Simulation summary

tetragonal Ni4AgPtFe2 [P4/mmm] by r²SCAN -> frequency of the lowest Γ-point optical mode (negative values denote imaginary frequencies) 116.6 cm^-1
tetragonal Cu4PdCa5 [P4/mmm], on the lattice of Ca5PdAg4 by r²SCAN -> electronic DOS in a window of about ±0.2 eV centered on the Fermi energy 0.599 states/eV per atom
rhombohedral PtSnNbSe6 [R3] by optB88-vdW -> average volume per atom 25.4 A^3/atom
tetragonal Pd5PtAs [P4/mmm] by LDA -> electronic DOS in a window of about ±0.2 eV centered on the Fermi energy 0.741 states/eV per atom
orthorhombic Pb2IrCa [Cmcm], +1% biaxial strain in the (001) plane by HSEsol -> average volume per atom 23.5 A^3/atom
orthorhombic HfO2 [Pbcn], -0.75% uniaxial strain along [001] by GLLB-SC (remark: doubtful) -> harmonic mean of the directional hole effective masses 3.648 m₀
rhombohedral SnSc2MgO6 [R3] by r²SCAN -> compression modulus 172 GPa
triclinic C18H4Cl4N4S4 [P-1], at 2 GPa by TASK -> theoretical energy gap 1.37 eV
Sc3Ir2Ag3 [P-62m] by r²SCAN -> compression modulus 114 GPa
hexagonal NiTiGe [P-6m2] by PET-OMat-S (machine-learned potential) (remark: without LO-TO splitting) -> highest Γ-point phonon frequency 286 cm^-1
tetragonal AgBaSbO4 [P-42c] by SevenNet-0+D3(BJ) (machine-learned potential) (remark: without LO-TO splitting) -> highest Γ-point phonon frequency 709 cm^-1
A-type Tb2O3, +2% biaxial strain in the (0001) plane, other dimensions held by SevenNet-0 (machine-learned potential) -> ΔE vs. the undeformed cell 12.55 meV per atom, average in-plane stress (σ_xx + σ_yy)/2 (tensile > 0) 6.861 GPa